tetragonal N2SiZn (space group I-42d) ((110) in-plane biaxial strain of +3%) was studied in LDA, where its theoretical smallest direct gap equals 3.175 eV.

hexagonal BrCdHO (space group P63mc) was studied in r2SCAN, where its lowest optical phonon at the zone centre (negative if imaginary) equals 31.29 cm⁻¹, its mean electronic relative permittivity equals 3.784, its long-wavelength refractive index (mean over directions) equals 1.945 and its birefringence (extraordinary less ordinary index) equals -0.076.

cubic AgAuIn2 (space group Fm-3m) (in the unit cell of Mg2AuAg) was studied in r2SCAN, where its density of states within about 0.2 eV of the Fermi level equals 0.391 states/eV per atom, its Drude plasma energy (mean over directions) equals 8.486 eV and its resistivity times mean free path, ρλ (mean over directions) equals 7.990 10⁻¹⁶ Ω m².

Within r²SCAN+D3(BJ), monoclinic As2Mo (space group C2/m) (+1.5% axial strain in the [001] direction) is found to have a density of states within about 0.2 eV of the Fermi level of 0.281 states/eV per atom, an energy relative to the unstrained cell of 2.592 meV/atom and a uniaxial stress, positive in tension of 3.485 GPa.

famatinite-type In0.75Ga0.25As (space group I-42m) was studied in PET-OMAD-S (machine-learned potential), where its volume equals 26.8 Å³ per atom.

cubic LaP4Sn3 (space group Pm-3m) was studied in PET-OMAD-S (machine-learned potential), where its bulk modulus equals 69 GPa.

trigonal Cl6HfLi2 (space group P-31m) was studied in LDA, where its volume equals 20.3 Å³ per atom.

tetragonal Ge2Ru3Ta (space group P4/mmm) was studied in PBEsol, where its theoretical band gap equals 0.00 eV.

tetragonal Al8Cu2RhTi (space group P422) was studied in PBEsol+DMFT, where its theoretical band gap equals 0.00 eV.

Within r2SCAN, orthorhombic Ge5Sn (space group Imm2) (+4.5% equibiaxial strain in (010), other strain components zero) is found to have a lowest optical phonon at the zone centre (negative if imaginary) of 69.32 cm⁻¹.

orthorhombic CaMg2Se3 (space group Immm) was studied in PET-MAD-S 1.6 (machine-learned potential), where its bulk modulus equals 60 GPa.

YVO4 (space group I41/amd) (+1.5% shear strain between [001] and [100]) was studied in PBEsol, where its energy relative to the unstrained cell equals 0.423 meV/atom and its shear stress equals 0.687 GPa.

cubic AsAuCa2 (space group Fm-3m) was studied in PBEsol (remark: without LO-TO splitting), where its top optical phonon equals 195 cm⁻¹.

Within HSE06, tetragonal Cs2F5Ni (space group P4/mmm) is found to have a volume of 21.5 Å³ per atom.

orthorhombic Ag3S2Se2V (space group Cmm2) was studied in r²SCAN+D3(BJ), where its energy of formation equals -0.40 eV per atom.

Within HSE06+D3(BJ), tetragonal ordered V2Te0.75Se0.25 (space group I4mm) is found to have a density of states within about 0.4 eV of the Fermi level of 0.536 states/eV per atom and an energy of mixing from V2Se and V2Te in the P4/nmm structure of 11.52 meV/atom.

Within vdW-DF-C09, monoclinic Hf2S4Se2Sn (space group Cm) (remark: doubtful: it includes the strain energy of another functional's geometry) is found to have an energy of formation of -1.27 eV per atom.

Within r²SCAN+D3(BJ)-ATM, rhombohedral BaBiO6SrTa (space group R3) is found to have a mean electronic relative permittivity of 5.003, a long-wavelength refractive index (mean over directions) of 2.237 and a birefringence (extraordinary less ordinary index) of -0.043.

CaSnTe2 (space group P4/mmm) was studied in SevenNet-l3i5 (machine-learned potential), where its energy of formation equals -0.95 eV per atom.

Within PBEsol, trigonal Cd2S3Se3Zn4 (space group P3m1) ((10-10) in-plane biaxial strain of +1%) is found to have a volume of 22.7 Å³ per atom.

Within PBEsol, Ru2CuAl (space group Fm-3m) is found to have a lowest optical phonon at the zone centre (negative if imaginary) of 156.7 cm⁻¹.

tetragonal CuLaYZn (space group P4mm) (in the unit cell of LaYAuZn) was studied in PBEsol, where its theoretical band gap equals 0.00 eV.

BaLuO6Br (space group P312) was studied in LDA (remark: doubtful), where its mean electronic relative permittivity equals 4.062 and its long-wavelength refractive index (mean over directions) equals 2.015.

trigonal As2Cu2SrZn (space group P-3m1) was studied in PBEsol, where its density of states within about 0.2 eV of the Fermi level equals 0.143 states/eV per atom.